At the harmonic transition-state theory on rev-vdW-DF2 level, the reaction CCHCHC* → CHCHC* + C* on Rh(100) (remark: this method missed its lab check on barriers) shows a log10 of the forward rate constant in s⁻¹ at 200 °C of -0.6, a log10 of the forward rate constant in s⁻¹ at 300 °C of 1.8, a log10 of the forward rate constant in s⁻¹ at 400 °C of 3.5 and a base-10 logarithm of the per-site reverse rate constant in s⁻¹ at 300 °C and unit coverages of 1.9.

According to harmonic transition-state theory on rev-vdW-DF2, the bond-breaking step Si(CH₃)(CHCH₂)* → SiCH₃* + CH₂CH* on the Al/Cu-terminated (101) slab of θ-CuAl₂ (remark: this method missed its lab check on barriers; the surface itself rearranges) has a log10 of the forward rate constant in s⁻¹ at 200 °C of 6.8, a log10 of the forward rate constant in s⁻¹ at 300 °C of 8.0, a log10 of the forward rate constant in s⁻¹ at 400 °C of 8.8 and a base-10 logarithm of the per-site reverse rate constant in s⁻¹ at 300 °C and unit coverages of 6.4.

According to harmonic transition-state theory on optB88-vdW//rev-vdW-DF2, the surface reaction MoOCl₄* + SiCl₃* ⟶ MoOCl₃* + SiCl₄* on the Si-terminated Mo₅Si₃(110) slab (remark: the same calculation in rev-vdW-DF2 missed its lab check on barriers; the barrier may be too low, as DFT didn't follow the whole path; a much lower path may exist) has a log10 of the forward rate constant in s⁻¹ at 200 °C, per site at unit coverages of -0.3, a log10 of the forward rate constant in s⁻¹ at 300 °C, per site at unit coverages of 1.9 and a log10 of the forward rate constant in s⁻¹ at 400 °C, per site at unit coverages of 3.5.

At the harmonic transition-state theory on rev-vdW-DF2 level, the elementary step RuCl₂(CO)₃* + AlCl₂* → RuCl(CO)₃* + AlCl₃* on Al/Ru-terminated RuAl(110) (remark: this method missed its lab check on barriers; the saddle has no imaginary mode on a rigid slab) shows a log10 of the forward rate constant in s⁻¹ at 200 °C, per site at unit coverages of 9.4, a log10 of the forward rate constant in s⁻¹ at 300 °C, per site at unit coverages of 10.0, a log10 of the forward rate constant in s⁻¹ at 400 °C, per site at unit coverages of 10.3 and a base-10 logarithm of the per-site reverse rate constant in s⁻¹ at 300 °C and unit coverages of 4.1.

At the harmonic transition-state theory on r²SCAN+rVV10//rev-vdW-DF2 level, the reaction MoH2(cyclo[CCHCHCHCH])(Cp)* → MoH2(Cp)* + cyclo[CCHCHCHCH]* on Si-terminated hexagonal MoSi2(10-11) (remark: the same calculation in rev-vdW-DF2 missed its lab check on barriers) shows a log10 of the forward rate constant in s⁻¹ at 200 °C of 9.9, a log10 of the forward rate constant in s⁻¹ at 300 °C of 10.4, a log10 of the forward rate constant in s⁻¹ at 400 °C of 10.8 and a base-10 logarithm of the per-site reverse rate constant in s⁻¹ at 300 °C and unit coverages of 3.5.

According to harmonic transition-state theory on optB88-vdW//rev-vdW-DF2, the reaction NiCl2* → NiCl* + Cl* on Si-terminated NiSi2(111) precovered with 15.6 Si per nm² (1.15 nm² cell) (remark: the same calculation in rev-vdW-DF2 missed its lab check on clean surfaces' barriers; an adsorbed state may be short-lived; it may split as it lands) has a log10 of the forward rate constant in s⁻¹ at 200 °C of 12.1, a log10 of the forward rate constant in s⁻¹ at 300 °C of 12.1 and a log10 of the forward rate constant in s⁻¹ at 400 °C of 12.2.

According to harmonic transition-state theory on rev-vdW-DF2, splitting of SiCl₃CH₃* into co-products CH₃* and SiCl₃* on the (0001) face of cobalt (remark: this method missed its lab check on barriers; the path may rise further; only an estimate, as no saddle converged; further bonds break past the saddle) has a log10 of the forward rate constant in s⁻¹ at 200 °C of 1.4, a log10 of the forward rate constant in s⁻¹ at 300 °C of 3.1, a log10 of the forward rate constant in s⁻¹ at 400 °C of 4.3, a base-10 logarithm of the per-site reverse rate constant in s⁻¹ at 300 °C and unit coverages of -3.7 and a log10 of the reaction probability per incident gas molecule at 300 °C of -9.1.

According to harmonic transition-state theory on r²SCAN+rVV10//rev-vdW-DF2, the reaction Zr(CH3CH(CH2)CH3)CpCl2* → ZrCpCl2* + CH3CH(CH2)CH3* on Al-terminated D023-ZrAl3(110) (remark: the same calculation in rev-vdW-DF2 missed its lab check on barriers; the barrier may be too low, as DFT didn't follow the whole path) has a log10 of the forward rate constant in s⁻¹ at 200 °C of 11.4, a log10 of the forward rate constant in s⁻¹ at 300 °C of 11.6, a log10 of the forward rate constant in s⁻¹ at 400 °C of 11.7 and a base-10 logarithm of the per-site reverse rate constant in s⁻¹ at 300 °C and unit coverages of 3.5.